crystal	system	method	remark	vibrational frequency of F in the fixed host (lowest of three modes) [cm⁻¹]	vibrational frequency of F in the fixed host (middle of three modes) [cm⁻¹]	vibrational frequency of F in the fixed host (highest of three modes) [cm⁻¹]
added fluorine atom in amorphous W₂N	in one cell, at the most stable site, with nearby atoms W 2.22, W 2.26, N 2.42, N 2.47, N 2.52, W 2.58 Å away	r²SCAN	a most stable site has a host atom moved to another place, and a lower one may have been missed; a learned potential made the glass	190	269	365